Relaxed structures from a DFT study of the reaction O-H* + AlMe3 → O-AlMe2* + CH4 (first ligand exchange) on GaN(0001), with OH on three in four of the top Ga atoms and H2O on the rest

They can include metastable forms and reference structures, such as a clean host or a free molecule. Learned potentials proposed many of the starting structures, and made any amorphous part.

A slab (AlC2Ga48H29N48O12), relaxed in r2SCAN+rVV10 with the first 57 atoms held:
140
Lattice="11.0056 0 0 -5.5028 9.5311 0 0 0 27.5" pbc="T T F"
H 1.828 0.011 6
H -0.904 1.588 6.001
H 1.827 3.166 6.001
H 7.331 3.188 6
H 4.599 4.765 6.001
H 7.33 6.343 6
H 1.828 6.365 6.001
H -0.904 7.942 6.001
H 1.828 9.52 6.001
N 7.339 0.003 7.021
N 4.586 1.588 6.954
N 10.085 1.588 7.021
N 1.836 3.18 7.021
N 7.339 3.174 7.02
N -0.917 4.766 6.954
N 4.582 4.765 7.021
N -3.667 6.357 7.02
N 1.836 6.351 7.021
N -0.921 7.942 7.021
N 4.586 7.943 6.954
N -3.667 9.528 7.02
Ga 3.708 0.068 7.604
Ga 0.917 1.588 7.64
Ga 6.341 1.589 7.604
Ga 3.708 3.109 7.604
Ga -1.795 3.245 7.604
Ga 0.839 4.766 7.604
Ga 6.42 4.765 7.64
Ga -1.795 6.286 7.604
Ga 3.708 6.422 7.604
Ga 0.917 7.943 7.641
Ga 6.342 7.943 7.604
Ga 3.708 9.463 7.603
N 3.668 0 9.56
N 9.171 0 9.56
N 0.917 1.589 9.56
N 6.42 1.589 9.56
N -1.834 3.177 9.56
N 3.668 3.177 9.56
N 0.917 4.766 9.56
N 6.42 4.766 9.56
N -1.834 6.354 9.56
N 3.668 6.354 9.56
N -4.586 7.943 9.56
N 0.917 7.943 9.56
Ga 1.834 0 10.198
Ga 7.337 0 10.198
Ga -0.917 1.589 10.198
Ga 4.586 1.589 10.198
Ga 1.834 3.177 10.198
Ga 7.337 3.177 10.198
Ga -0.917 4.766 10.198
Ga 4.586 4.766 10.198
Ga -3.669 6.354 10.198
Ga 1.834 6.354 10.198
Ga -0.917 7.943 10.198
Ga 4.586 7.943 10.198
N -0.911 1.604 12.132
N 1.84 3.173 12.147
N 7.336 3.16 12.142
N -0.912 4.774 12.142
N 4.585 4.764 12.147
N 7.343 6.34 12.129
N 1.823 6.35 12.14
N -0.912 7.946 12.144
N 4.581 7.956 12.129
N -3.67 9.529 12.133
N 1.824 9.528 12.148
N 4.586 1.594 12.159
Ga 9.168 0.024 12.769
Ga 0.918 1.584 12.79
Ga 6.417 1.581 12.823
Ga -1.832 3.192 12.791
Ga 3.665 3.177 12.806
Ga 0.917 4.756 12.806
Ga 6.432 4.751 12.777
Ga -1.83 6.358 12.795
Ga 3.66 6.369 12.754
Ga 0.918 7.936 12.813
Ga 6.422 7.929 12.755
Ga -1.838 9.53 12.789
N 3.653 0.002 14.729
N 9.177 0.044 14.701
N 0.927 1.576 14.721
N -1.835 3.207 14.721
N 6.434 4.737 14.708
N -1.838 6.367 14.737
N 3.667 6.389 14.689
N 6.415 7.908 14.68
N 6.405 1.566 14.798
N 3.673 3.196 14.799
N 0.926 4.738 14.755
N 0.923 7.919 14.761
Ga 4.609 4.813 15.263
Ga 4.589 7.978 15.258
Ga -3.689 9.501 15.347
Ga -0.907 1.628 15.365
Ga 4.561 1.575 15.385
Ga 1.826 3.151 15.399
Ga 7.355 3.163 15.404
Ga -0.92 4.78 15.405
Ga 1.849 6.327 15.393
Ga 7.335 6.342 15.358
Ga -0.924 7.946 15.381
Ga 1.858 9.503 15.403
O 4.737 5.164 17.135
O -4.046 9.339 17.141
O -0.712 1.861 17.176
O 7.6 3.223 17.218
O -0.831 5.155 17.199
O 2.23 6.124 17.181
O 7.053 6.288 17.191
O -0.942 8.246 17.198
O 4.634 8.227 17.172
O 2.226 9.376 17.203
O 4.327 1.435 17.275
O 1.835 2.83 17.277
H 5.601 5.683 17.339
H 3.902 5.61 17.443
H 3.803 8.737 17.411
H 5.494 8.757 17.351
H 4.424 0.471 17.48
H 0.938 2.445 17.463
H 9.439 2.127 17.551
H 7.621 5.6 17.572
H 1.499 5.689 17.639
H -3.469 8.694 17.571
H 6.916 2.765 17.72
H -0.986 4.375 17.743
H -0.928 7.418 17.696
H 1.56 8.86 17.671
Al 3.116 2.207 18.497
H 5 3.856 19.285
H 3.435 4.628 19.441
C 3.95 3.666 19.515
H -2.636 9.362 19.527
H 1.337 0.678 19.6
C 2.417 0.817 19.692
H 3.905 3.377 20.57
H 2.627 1.079 20.733

A slab (AlC2Ga48H29N48O12), relaxed in r2SCAN+rVV10 with the first 57 atoms held:
140
Lattice="11.0056 0 0 -5.5028 9.5311 0 0 0 27.5" pbc="T T F"
H 1.828 0.011 6
H -0.904 1.588 6.001
H 1.827 3.166 6.001
H 7.331 3.188 6
H 4.599 4.765 6.001
H 7.33 6.343 6
H 1.828 6.365 6.001
H -0.904 7.942 6.001
H 1.828 9.52 6.001
N 7.339 0.003 7.021
N 4.586 1.588 6.954
N 10.085 1.588 7.021
N 1.836 3.18 7.021
N 7.339 3.174 7.02
N -0.917 4.766 6.954
N 4.582 4.765 7.021
N -3.667 6.357 7.02
N 1.836 6.351 7.021
N -0.921 7.942 7.021
N 4.586 7.942 6.954
N -3.667 9.528 7.02
Ga 3.708 0.068 7.604
Ga 0.917 1.588 7.64
Ga 6.341 1.589 7.604
Ga 3.708 3.109 7.604
Ga -1.795 3.245 7.604
Ga 0.839 4.766 7.604
Ga 6.42 4.765 7.64
Ga -1.795 6.286 7.604
Ga 3.708 6.422 7.604
Ga 0.917 7.942 7.64
Ga 6.342 7.943 7.604
Ga 3.708 9.463 7.604
N 3.668 0 9.56
N 9.171 0 9.56
N 0.917 1.588 9.56
N 6.42 1.588 9.56
N -1.834 3.177 9.56
N 3.668 3.177 9.56
N 0.917 4.766 9.56
N 6.42 4.766 9.56
N -1.834 6.354 9.56
N 3.668 6.354 9.56
N -4.586 7.943 9.56
N 0.917 7.943 9.56
Ga 1.834 0 10.198
Ga 7.337 0 10.198
Ga -0.917 1.588 10.198
Ga 4.586 1.588 10.198
Ga 1.834 3.177 10.198
Ga 7.337 3.177 10.198
Ga -0.917 4.766 10.198
Ga 4.586 4.766 10.198
Ga -3.668 6.354 10.198
Ga 1.834 6.354 10.198
Ga -0.917 7.943 10.198
Ga 4.586 7.943 10.198
N -0.912 1.601 12.134
N 1.837 3.175 12.146
N 7.337 3.162 12.142
N -0.912 4.775 12.143
N 4.589 4.766 12.145
N 1.826 6.349 12.146
N 7.335 6.338 12.128
N -0.908 7.949 12.138
N 4.578 7.954 12.136
N -3.67 9.529 12.133
N 1.828 9.524 12.149
N 4.587 1.595 12.151
Ga 3.669 0.002 12.785
Ga 9.168 0.022 12.776
Ga 0.919 1.585 12.782
Ga 6.417 1.578 12.817
Ga -1.831 3.191 12.785
Ga 3.668 3.179 12.798
Ga 6.43 4.748 12.789
Ga 0.915 4.758 12.809
Ga -1.837 6.367 12.781
Ga 3.663 6.362 12.766
Ga 0.917 7.934 12.818
Ga 6.421 7.929 12.757
N 3.656 0.007 14.716
N 9.185 0.047 14.723
N 0.927 1.579 14.719
N -1.823 3.202 14.721
N 6.435 4.726 14.729
N -1.854 6.386 14.707
N 3.674 6.376 14.709
N 6.415 7.911 14.684
N 6.413 1.559 14.777
N 3.669 3.198 14.764
N 0.917 4.742 14.77
N 0.921 7.917 14.769
Ga -0.89 1.632 15.342
Ga 4.605 4.787 15.295
Ga 4.593 7.968 15.262
Ga -3.673 9.502 15.334
Ga 4.568 1.58 15.395
Ga 7.361 3.145 15.4
Ga 1.833 3.156 15.383
Ga -0.942 4.809 15.374
Ga 1.848 6.33 15.407
Ga 7.335 6.342 15.366
Ga -0.935 7.955 15.394
Ga 1.852 9.505 15.407
O -1.058 5.288 17.131
O -4.087 9.415 17.122
O 4.324 1.666 17.216
O -0.79 1.952 17.227
O 7.692 3.015 17.205
O 4.724 5.069 17.202
O 2.263 6.134 17.192
O 7.022 6.27 17.189
O -1.011 8.22 17.204
O 4.614 8.192 17.183
O 2.233 9.339 17.206
O 1.896 2.853 17.263
H 2.782 2.413 17.423
H 5.589 5.589 17.385
H 3.765 8.688 17.414
H 5.462 8.72 17.372
H 9.309 2.292 17.456
H 3.899 5.561 17.47
H 4.363 0.769 17.586
H -3.278 5.744 17.596
H -1.004 7.35 17.632
H -3.446 8.896 17.625
H 6.989 2.556 17.68
H 1.557 5.715 17.697
H 1.547 8.845 17.672
H -0.846 4.619 17.793
Al 0.572 2.332 18.459
H 0.37 4.905 19.301
C -0.02 3.908 19.528
H 2.165 0.669 19.63
H -4.956 9.53 19.622
C 1.106 0.933 19.73
H -1.104 4.021 19.657
H 0.356 3.681 20.531
H 0.964 1.267 20.762

A slab (AlC2Ga48H29N48O12), relaxed in r2SCAN+rVV10 with the first 57 atoms held:
140
Lattice="11.0056 0 0 -5.5028 9.5311 0 0 0 27.5" pbc="T T F"
H 1.828 0.011 6
H -0.904 1.588 6.001
H 1.827 3.166 6.001
H 7.331 3.188 6
H 4.599 4.765 6.001
H 7.33 6.343 6
H 1.828 6.365 6.001
H -0.904 7.942 6.001
H 1.828 9.52 6.001
N 7.339 0.003 7.021
N 4.586 1.588 6.954
N 10.085 1.588 7.021
N 1.836 3.18 7.021
N 7.339 3.174 7.02
N -0.917 4.766 6.954
N 4.582 4.765 7.021
N -3.667 6.357 7.02
N 1.836 6.351 7.021
N -0.921 7.942 7.021
N 4.586 7.943 6.954
N -3.667 9.528 7.02
Ga 3.708 0.068 7.604
Ga 0.917 1.588 7.64
Ga 6.341 1.589 7.604
Ga 3.708 3.109 7.604
Ga -1.795 3.245 7.604
Ga 0.839 4.766 7.604
Ga 6.42 4.765 7.64
Ga -1.795 6.286 7.604
Ga 3.708 6.422 7.604
Ga 0.917 7.943 7.641
Ga 6.342 7.943 7.604
Ga 3.708 9.463 7.603
N 3.668 0 9.56
N 9.171 0 9.56
N 0.917 1.589 9.56
N 6.42 1.589 9.56
N -1.834 3.177 9.56
N 3.668 3.177 9.56
N 0.917 4.766 9.56
N 6.42 4.766 9.56
N -1.834 6.354 9.56
N 3.668 6.354 9.56
N -4.586 7.943 9.56
N 0.917 7.943 9.56
Ga 1.834 0 10.198
Ga 7.337 0 10.198
Ga -0.917 1.589 10.198
Ga 4.586 1.589 10.198
Ga 1.834 3.177 10.198
Ga 7.337 3.177 10.198
Ga -0.917 4.766 10.198
Ga 4.586 4.766 10.198
Ga -3.669 6.354 10.198
Ga 1.834 6.354 10.198
Ga -0.917 7.943 10.198
Ga 4.586 7.943 10.198
N -0.911 1.603 12.131
N 1.84 3.173 12.148
N 7.335 3.16 12.14
N -0.911 4.774 12.142
N 4.586 4.764 12.148
N 1.824 6.35 12.141
N 7.343 6.34 12.13
N -0.911 7.948 12.144
N 4.581 7.955 12.13
N -3.67 9.529 12.133
N 1.824 9.528 12.147
N 4.585 1.595 12.159
Ga 3.664 0 12.79
Ga 9.168 0.024 12.769
Ga 0.918 1.584 12.789
Ga 6.416 1.58 12.821
Ga -1.833 3.191 12.789
Ga 3.666 3.178 12.806
Ga 0.916 4.756 12.807
Ga 6.433 4.751 12.777
Ga -1.83 6.359 12.793
Ga 3.66 6.368 12.756
Ga 0.918 7.935 12.812
Ga 6.422 7.929 12.756
N 3.652 0.004 14.732
N 9.177 0.043 14.702
N 0.926 1.575 14.719
N -1.836 3.207 14.717
N 6.437 4.737 14.708
N -1.836 6.37 14.735
N 3.668 6.388 14.692
N 6.415 7.907 14.682
N 6.405 1.564 14.794
N 3.673 3.198 14.799
N 0.924 4.737 14.758
N 0.924 7.918 14.76
Ga 4.611 4.813 15.268
Ga 4.589 7.977 15.26
Ga -3.69 9.502 15.349
Ga -0.908 1.629 15.362
Ga 4.562 1.578 15.384
Ga 1.825 3.15 15.397
Ga 7.355 3.16 15.403
Ga -0.924 4.78 15.402
Ga 1.849 6.326 15.396
Ga 7.339 6.341 15.354
Ga -0.922 7.948 15.382
Ga 1.858 9.503 15.402
O 4.784 5.154 17.138
O -4.055 9.352 17.143
O -0.723 1.873 17.174
O 7.592 3.186 17.217
O -0.883 5.151 17.199
O 2.238 6.124 17.181
O 7.07 6.288 17.191
O 4.626 8.227 17.174
O -0.934 8.255 17.197
O 2.221 9.369 17.202
O 4.335 1.459 17.276
O 1.82 2.817 17.274
H 5.665 5.665 17.332
H 3.789 8.732 17.409
H 5.48 8.764 17.355
H 4.436 0.498 17.49
H 9.423 2.145 17.537
H 0.921 2.429 17.452
H 3.968 5.606 17.471
H 7.682 5.644 17.58
H -3.482 8.708 17.579
H 6.909 2.709 17.702
H -0.945 4.352 17.733
H 1.511 5.696 17.651
H -0.923 7.431 17.702
H 1.556 8.843 17.663
Al 3.107 2.215 18.493
H 3.363 4.682 19.343
H 4.925 3.884 19.373
C 3.854 3.72 19.512
H -2.574 9.335 19.468
H 1.406 0.646 19.664
C 2.49 0.784 19.689
H 3.708 3.485 20.571
H 2.763 1.017 20.723
